Formula; Symmetry; Theory; Result
Pt2Ti; Cmcm; r²SCAN; "Bader partial charge averaged over Ti sites 1.64 e; Bader partial charge averaged over Pt sites -0.82 e"
Ge2S6Si; Ibam; r²SCAN; "Bader partial charge averaged over Ge sites 1.42 e; Bader partial charge averaged over Si sites 2.68 e; Bader partial charge averaged over S sites -0.92 e"
F5Li2PbRb; P4/mmm; r²SCAN; "Bader partial charge averaged over Rb sites 0.89 e; Bader partial charge averaged over Li sites 0.92 e; Bader partial charge averaged over Pb sites 1.58 e; Bader partial charge averaged over F sites -0.86 e"
Nb4PtTa4; I4/mmm; r²SCAN; "Bader partial charge averaged over Ta sites 0.26 e; Bader partial charge averaged over Nb sites 0.18 e; Bader partial charge averaged over Pt sites -1.78 e"
Ag4La5Rh; P4/mmm; r²SCAN; "Bader partial charge averaged over La sites 1.31 e; Bader partial charge averaged over Rh sites -1.56 e; Bader partial charge averaged over Ag sites -1.25 e"
MgMnCo2; P4/mmm; r²SCAN; "Bader partial charge averaged over Mg sites 1.55 e; Bader partial charge averaged over Mn sites 0.37 e; Bader partial charge averaged over Co sites -0.96 e"
Cm2AsSe; R-3m; r2SCAN+rVV10; "average Bader charge of Cm 1.53 e; Bader partial charge averaged over As sites -1.68 e; Bader partial charge averaged over Se sites -1.37 e"
Li2CaPbF8; I-4; r²SCAN; "Bader partial charge averaged over Li sites 0.92 e; Bader partial charge averaged over Ca sites 1.70 e; Bader partial charge averaged over Pb sites 2.54 e; Bader partial charge averaged over F sites -0.76 e"
Ba3Bi2O9Zn; P-3m1; r²SCAN; "Bader partial charge averaged over Ba sites 1.60 e; Bader partial charge averaged over Bi sites 2.54 e; Bader partial charge averaged over Zn sites 1.44 e; Bader partial charge averaged over O sites -1.26 e"
Co2CuPt3; P4/mmm; r²SCAN; "Bader partial charge averaged over Co sites 0.61 e; Bader partial charge averaged over Pt sites -0.52 e; Bader partial charge averaged over Cu sites 0.36 e"
In2La3Pd4; C2/m; r²SCAN; "Bader partial charge averaged over La sites 1.44 e; Bader partial charge averaged over Pd sites -1.02 e; Bader partial charge averaged over In sites -0.11 e"
Pd5Pt4; I4/mmm; r²SCAN; "Bader partial charge averaged over Pd sites 0.07 e; Bader partial charge averaged over Pt sites -0.09 e"
K2PuS4Zr; P2/m; r²SCAN; "Bader partial charge averaged over K sites 0.80 e; Bader partial charge averaged over Pu sites 1.70 e; Bader partial charge averaged over Zr sites 2.05 e; Bader partial charge averaged over S sites -1.34 e"
AgAuCd2; Fm-3m; r²SCAN; "Bader partial charge averaged over Ag sites -0.10 e; Bader partial charge averaged over Au sites -0.73 e; Bader partial charge averaged over Cd sites 0.42 e"
CaHf7O15; P1; r²SCAN; "Bader partial charge averaged over Ca sites 1.61 e; Bader partial charge averaged over Hf sites 2.73 e; Bader partial charge averaged over O sites -1.38 e"
O6OsPb2Sr; P21/c; r²SCAN; "Bader partial charge averaged over Sr sites 1.63 e; Bader partial charge averaged over Pb sites 1.40 e; Bader partial charge averaged over Os sites 2.51 e; Bader partial charge averaged over O sites -1.16 e"
Cu3Ge4NiSr2; P-4m2; r²SCAN; "Bader partial charge averaged over Sr sites 1.37 e; Bader partial charge averaged over Ni sites -0.28 e; Bader partial charge averaged over Cu sites -0.26 e; Bader partial charge averaged over Ge sites -0.42 e"
Ag3CsS2; C2/m; r²SCAN; "Bader partial charge averaged over Cs sites 0.80 e; Bader partial charge averaged over Ag sites 0.31 e; Bader partial charge averaged over S sites -0.87 e"
As3La2PdRh4; P-4m2; r²SCAN; "Bader partial charge averaged over La sites 1.60 e; Bader partial charge averaged over Rh sites -0.47 e; Bader partial charge averaged over Pd sites -0.34 e; Bader partial charge averaged over As sites -0.32 e"
MgZrO3; Pnma; r²SCAN; "Bader partial charge averaged over Mg sites 1.76 e; Bader partial charge averaged over Zr sites 2.68 e; Bader partial charge averaged over O sites -1.48 e"
La6Zr8F47; C2; r²SCAN; "Bader partial charge averaged over La sites 2.40 e; Bader partial charge averaged over Zr sites 2.71 e; Bader partial charge averaged over F sites -0.77 e"
Bi2SnTe; P4/nmm; r2SCAN+rVV10; "Bader partial charge averaged over Sn sites 0.64 e; Bader partial charge averaged over Bi sites 0.02 e; Bader partial charge averaged over Te sites -0.67 e"
BaCaZnO3; Cmcm; r²SCAN; "Bader partial charge averaged over Ba sites 1.55 e; Bader partial charge averaged over Ca sites 1.53 e; Bader partial charge averaged over Zn sites 1.11 e; Bader partial charge averaged over O sites -1.40 e"
silver tantalate; Pnma; r²SCAN; "Bader partial charge averaged over Ag sites 0.72 e; Bader partial charge averaged over Ta sites 3.06 e; Bader partial charge averaged over O sites -1.26 e"